Calculated properties

AgAlSeS in No. 24 / LDA / energy of mixing from AgAlSe2 and AgAlS2 in the I-42d structure 5.157 meV/atom